First-principles data

compound, space group, system, experiment, theory, result
Pd4PbSb3, P-6m2, (20-21) surface, -, r²SCAN, surface energy 0.8 J/m^2
Ba2Pd5As3(100) slab, Ibam, slab: large, -, r²SCAN, Ead of O using r²SCAN -0.45 eV; r2SCAN Ead(CO) -1.71 eV; ΔE(O*) − ΔE(CO*) computed with r2SCAN 1.259 eV
Sr16CuNi15O48, P-1, -, -, r2SCAN+U, enthalpy of formation -1.8 eV per atom
Cu2AlBSe4, I-4, -, -, DD-r2SCANH with spin-orbit coupling, Eg^dir − Eg (DD-r2SCANH) 0.00 eV
BiGa28Al3O48, P1, -, -, r2SCANh, ρ 5.95 g/cc; formation energy ΔEcp relative to the most competing phases 29 meV per atom
In24Al8AsP31, R3m, -, -, r2SCANh, enthalpy of formation -0.5 eV per atom
Sc2Co3Ge5, Cmc21, -, -, r²SCAN, enthalpy of formation -0.4 eV per atom
Ga7AlP8, F-43m, -, -, r²SCAN, ρ 3.90 g/cc; formation energy ΔEcp relative to the most competing phases 2 meV per atom; atomisation energy per atom 3.71 eV per atom
LiRh2Bi, Fm-3m, -, -, r²SCAN, total magnetic moment per atom 0.0 Bohr magnetons per atom
Mg3Zn3Ga8, Immm, (100) surface, -, r²SCAN, E_vac − EF 4.2 eV
Ca2Ti3O8, C2/m, "neutral Ti-site vacancy, Ti-rich regime", -, r²SCAN, formation enthalpy 13.3 eV
V5Ge2B, I4/mcm, -, -, r²SCAN, crystal elongation from the Wulff construction 1; Wulff shape flatness 1.05; area-weighted mean surface energy from the Wulff construction 2.25 J/m^2; formation energy ΔEf for a 5 nm crystallite -0.284 eV per atom; sphericity of the Wulff shape 0.96; A({001})/A_total from the Wulff construction 9.5 %
Heusler MgNi2In(110) slab, Fm-3m, NM calculation, -, r²SCAN, surface energy 1.2 J/m^2
CaNi6Si4, P-6m2, -, -, r²SCAN, total magnetic moment per atom 0.0 Bohr magnetons per atom
FeNb4Se8, P63/mmc, -, -, r²SCAN, total magnetic moment per atom 0.2 Bohr magnetons per atom
Y5Zr3N8, R-3m, O in an interstitial position, -, r²SCAN, binding energy Eb of one inserted O atom 1.97 eV; lattice volume expansion due to a single oxygen interstitial 13.0 Å^3; difference in total cell magnetic moment (with minus without one interstitial O atom) 0.00 Bohr magnetons
MgSc2Zr4O12, P-1, -, -, r²SCAN, K0 191 GPa
Ba7SrTi8O24, I4mm, -, -, r²SCAN, ρ 5.87 g/cc; formation energy ΔEcp relative to the most competing phases 4 meV per atom; atomisation energy per atom 6.45 eV per atom
K2GeSe3, P-1, -, "density 3.48 g/cm³ (triclinic, directly measured density)", HSE06+D3, calculated direct gap Eg^dir 2.85 eV; calculated electronic band gap Eg with SOC included 2.64 eV; ρ 3.65 g/cc; formation energy ΔEcp relative to the most competing phases -7 meV per atom
Mo3Pd13, Amm2, -, -, r²SCAN, K0 203 GPa
TlMo6O17, P-3m1, -, -, r²SCAN, G-modulus 40 GPa; Young's modulus E 100 GPa
PrMoN2, Pnma, -, -, r²SCAN, crystal elongation from the Wulff construction 1.138; Wulff shape flatness 1.01; largest {hkl} Wulff area fraction 30 %; area-weighted mean surface energy from the Wulff construction 1.35 J/m^2; formation energy ΔEf for a 5 nm crystallite -0.914 eV per atom; sphericity of the Wulff shape 0.94
thallium(I) orthoborate, P63/m, -, -, r²SCAN, enthalpy of formation -1.5 eV per atom
Ga4SnO7, Pmn21, -, -, r²SCAN, ρ 4.84 g/cc; formation energy ΔEcp relative to the most competing phases 95 meV per atom; atomisation energy per atom 4.75 eV per atom